Calculated properties

Calculations on the hydrogen-nitrogen pair (H_i–N_i) in baddeleyite-type hafnium oxide (charge -1, spin 1/2, about C1 symmetry, nucleus: H with 1 N at 1.01 Å and 2 Hf at 2.45 to 2.51 Å, part of the defect, 1.01 Å from the atom with the most spin) with DD-PBE0 on HSE06 geometries (remark: this charge is never the stable one) yield an isotropic ¹H hyperfine coupling a of -35.8 MHz, an axial ¹H hyperfine coupling b (A∥ = a + 2b) of 20.9 MHz and a net spin on the atom (in its Voronoi cell) of 0.023 electrons.
With r2SCAN on HSE06 geometries, we obtain for the hydrogen-hydrogen pair (H_i–H_i) in alpha-alumina (R-3c, #167) (charge -1, spin 1/2, about C1 symmetry, nucleus: H with 2 Al at 1.91 to 1.94 Å and 6 O at 2.01 to 2.05 Å, part of the defect and with the most spin) (remark: this charge is never the stable one) an isotropic ¹H hyperfine coupling a of 1437 MHz, an axial ¹H hyperfine coupling b (A∥ = a + 2b) of 8.52 MHz and a net spin on the atom (in its Voronoi cell) of 0.650 electrons.
With DD-PBE0 on HSE06 geometries, we obtain for interstitial H next to interstitial O in 4H-SiC (P63mc) (4H polytype, charge 0, spin 1/2, about C1 symmetry, nucleus: H with 1 C at 1.09 Å, part of the defect, 2.24 Å from the atom with the most spin) (remark: this charge is never the stable one) an isotropic ¹H hyperfine coupling a of -1.03 MHz, an axial ¹H hyperfine coupling b (A∥ = a + 2b) of 1.50 MHz and a net spin on the atom (in its Voronoi cell) of 0.011 electrons.
With r2SCAN on HSE06 geometries, we obtain for the silicon-hydrogen pair (Si_N–H_i) in beta-silicon nitride (charge -1, spin 1/2, on the N site with 3 Si at a mean 1.74 Å, about C1 symmetry, nucleus: H with 1 Si at 1.57 Å, part of the defect, 1.57 Å from the atom with the most spin) (remark: this charge is never the stable one) an isotropic ¹H hyperfine coupling a of 369 MHz, an axial ¹H hyperfine coupling b (A∥ = a + 2b) of 1.36 MHz and a net spin on the atom (in its Voronoi cell) of 0.208 electrons.
With PBEsol on HSE06 geometries, we obtain for the hydrogen-oxygen pair (H_i–O_i) in diamond cubic silicon (charge 0, spin 1/2, about Cs symmetry, nucleus: H with 2 Si at 1.56 to 1.72 Å, part of the defect, 1.72 Å from the atom with the most spin) (remark: this charge is never the stable one; probably depends on the cell's size) an isotropic ¹H hyperfine coupling a of -9.63 MHz, an axial ¹H hyperfine coupling b (A∥ = a + 2b) of 5.78 MHz and a net spin on the atom (in its Voronoi cell) of 0.048 electrons.